With RPBE on rescaled rev-vdW-DF2 geometries, we obtain for the Co/Si-terminated CoSi(100) surface covered by a layer of N atoms (5.1 N atoms/nm²) (remark: the same calculation in rev-vdW-DF2 missed its lab check on pure metals; the clean slab may be magnetic; metastable, as a structure with two adatoms bonded lies lower) a layer adsorption energy per N atom, referenced to NH$_{3}$(g) minus 3/2 H$_{2}$(g), exothermic negative of 1.30 eV.